Calculated properties

compound & space group & method & remark & result \\
\hline
calcium iron nitride (Ca$_3$Fe$_2$N$_4$) & Imm2 & r²SCAN & - & largest sphere-integrated spin magnetic moment 1.78 Bohr magnetons; energy difference E$_{non}$-AM − E$_{AM}$ between the most stable non-altermagnetic and altermagnetic orders -4.9 meV per magnetic atom \\
Y2RhIrGa4 & Amm2 & r²SCAN & - & atomic volume 18 A^3/atom \\
strontium lanthanum titanium oxide (Sr$_3$LaTi$_2$O$_8$) & P1 & r2SCAN+U & - & largest sphere-integrated spin magnetic moment 0.56 Bohr magnetons \\
nickel manganese sulfide (NiMn$_2$S$_4$) & Fd$\bar{3}$m & HSE06 & - & calculated bandgap E$_g$ for a single spin orientation 1.70 eV \\
Rb$_3$HI$_2$ & P$\bar{3}$m1 & r2SCAN+rVV10 & - & shortest Rb–H bond length 3.19 Å; shortest Rb–I bond length 3.60 Å \\
ordered Sn$_2$Se$_{2.5}$S$_{0.5}$ & C2/m & r2SCAN+rVV10 & metallic, and in good metals electrons carry most of the heat & Pugh's ratio B/G 1.92; longitudinal wave velocity 3.27 km/s; speed of sound (transverse waves) 1.81 km/s; average sound velocity 2.02 km/s; θ$_D$ 201 K; minimum phonon thermal conductivity 0.43 W m⁻¹ K⁻¹ \\
Ba-Rh-Al compound BaRh$_2$Al$_5$ & Immm & r²SCAN & - & color coordinate L* 78; redness (a*) 2; CIELAB b* 12; chroma in the CIE L*a*b* colour space 12 \\
CaFe$_2$Si$_2$B & P4/mmm & r²SCAN & - & real part of the dielectric constant at a wavelength of 633 nm 4.9; Im(ε) at 633 nm 12 \\
iron antimonide (Fe$_4$Sb$_3$) & C2/m & r²SCAN & - & total magnetic moment per atom 1.5 μB per atom \\
Zr-Pd-Pt-In compound Zr$_3$Pd$_2$PtIn$_3$ & P$\bar{6}$2m & r²SCAN & - & unscreened Drude plasma energy 2.53 eV; lowest bare plasma energy over all polarisations 0.67 eV; lowest plasmon energy 12.41 eV; total solar absorptance of an opaque surface 45 %; VLT (10 nm film) 19 %; hyperbolic spectral bandwidth Δ(ħω) 0.29 eV \\
EuAg2SiS4 & I222 & r²SCAN & - & electron DOS effective mass 0.22 m₀; effective density of states in the conduction band at 300 K 2.6e+18 cm^-3; ΔE to next CB (same spin) 0.96 eV; energy separation to the opposite-spin conduction band minimum 0.05 eV; hole DOS effective mass 41 m₀; N$_v$ at 300 K 6.6e+21 cm^-3 \\
Ac$_2$O$_2$(CN$_2$) & P$\bar{3}$m1 & HSE06 & - & calculated energy gap 4.6 eV \\
Hf-Ta-Ni compound HfTa$_3$Ni$_2$ & Fmm2 & r²SCAN & - & Bader partial charge averaged over Hf sites 1.26 e; Bader partial charge averaged over Ta sites 0.45 e; Bader partial charge averaged over Ni sites -1.30 e \\
Sr-Pd-Au-Zn compound Sr$_2$PdAu$_3$Zn$_4$ & P$\bar{4}$m2 & r²SCAN & - & ⟨V$_{Bader}$⟩(Sr) 19.0 Å³; ⟨V$_{Bader}$⟩(Pd) 22.9 Å³; ⟨V$_{Bader}$⟩(Au) 28.0 Å³; ⟨V$_{Bader}$⟩(Zn) 15.8 Å³ \\
Mg4NiCu2 & R-3m & r²SCAN & - & Fermi-level density of states 0.40 per eV per atom \\
La$_2$CdO$_2$Se$_2$ & P4$_2$/nmc & r²SCAN & - & shortest La–O bond length 2.37 Å; shortest Cd–Se bond length 2.67 Å \\